Calculated properties

An O atom (bonded to 2 In and 2 Zn; 2.97 Å from the defect) at an O vacancy holding one H (charge +1; as H on metal; the missing O was bonded to 1 Ga and 2 Zn; nearest metals Ga at 1.7 Å, Zn at 2.0 Å, Ga at 3.0 Å, Zn at 3.1 Å and Ga at 3.7 Å) in a-InGaZnO4 at a low density of 5.53 g/cm³ was studied in HSE06 on r2SCAN geometries (remark: such values missed their lab check; a learned potential made the glass), where its quadrupole coupling C_Q of ¹⁷O equals -2.59 MHz.